amorphous Fe62B33W5 / DFT (r2SCAN) (remark: a learned potential made the glass) / density: 8.010 g/cm³ / mean coordination: 11.8 / mean bond length: 2.409 Å / formation energy: -0.0102 eV/atom
amorphous As50Te26Se24 / r2SCAN with HSE06's shift (remark: a learned potential made the glass; this method failed a lab check: Tauc gap, between like materials) / calculated Tauc gap: 0.997 eV
amorphous Ge16As9P7Se68 / r2SCAN+rVV10 (remark: a learned potential made the glass) / density: 4.124 g/cm³ / Young's modulus: 15.6 GPa / mean coordination: 2.48 / mean bond length: 2.374 Å / formation energy: -0.0973 eV/atom
melt-quenched amorphous Si31Se37Te32 / r2SCAN+rVV10 (remark: a learned potential made the glass) / density: 3.836 g/cm³ / Young's modulus: 13.3 GPa / mean coordination: 2.63 / mean bond length: 2.412 Å / formation energy: -0.210 eV/atom
a-Fe60B22Zr18 / DFT (r2SCAN) (remark: a learned potential made the glass) / density: 7.069 g/cm³ / mean coordination: 11.8 / mean bond length: 2.569 Å / formation energy: -0.0599 eV/atom
melt-quenched amorphous As30Se70 / DFT (r2SCAN) (remark: a learned potential made the glass) / static dielectric constant: 9.50
amorphous Al53Si25B22 oxynitride with 16% N / r2SCAN with HSE06's shift (remark: a learned potential made the glass) / calculated Tauc gap: 5.95 eV / refractive index at 633 nm: 1.665
melt-quenched amorphous 63.5TiO2–32.3ZrO2–4.2Ta2O5 (mol%) / r2SCAN+rVV10 (remark: a learned potential made the glass) / density: 4.884 g/cm³ / Young's modulus: 131 GPa / mean coordination of the cations: 6.02 / mean bond length: 2.011 Å / formation energy: -3.39 eV/atom
melt-quenched amorphous 82.1ZrO2–12.6SiO2–5.3Ta2O5 (mol%) / r2SCAN+rVV10 (remark: a learned potential made the glass) / density: 5.475 g/cm³ / Young's modulus: 125 GPa / mean coordination of the cations: 6.13 / mean bond length: 2.081 Å / formation energy: -3.49 eV/atom
melt-quenched amorphous 29.9La2O3–46.8HfO2–23.4SiO2 (mol%) / DFT (r2SCAN) (remark: a learned potential made the glass) / static dielectric constant: 19.1
melt-quenched amorphous Sb29S38Se33 / r2SCAN+rVV10 (remark: a learned potential made the glass) / formation energy: -0.0971 eV/atom
melt-quenched amorphous 66.7SiO2–14La2O3–12.7B2O3–6.7P2O5 (mol%) / r2SCAN+rVV10 (remark: a learned potential made the glass) / density: 3.145 g/cm³ / Young's modulus: 50.3 GPa / mean coordination of the cations: 4.40 / mean bond length: 1.862 Å / formation energy: -3.00 eV/atom
a-Mo55W34Al11 / DFT (r2SCAN) (remark: a learned potential made the glass) / density: 12.21 g/cm³ / mean coordination: 12.8 / mean bond length: 2.864 Å / formation energy: 0.285 eV/atom
amorphous Hf48Al24La16Ta12 oxide / r2SCAN+rVV10 (remark: a learned potential made the glass) / density: 7.608 g/cm³ / Young's modulus: 124 GPa / mean coordination of the cations: 6.10 / mean bond length: 2.121 Å / formation energy: -3.55 eV/atom
melt-quenched amorphous Ge8Se77S15 / r2SCAN with HSE06's shift (remark: a learned potential made the glass; this method failed a lab check: Tauc gap, between like materials) / calculated Tauc gap: 1.62 eV
amorphous Sn49Al40In11 oxide / r2SCAN with HSE06's shift (remark: a learned potential made the glass) / calculated Tauc gap: 2.93 eV / refractive index at 633 nm: 1.947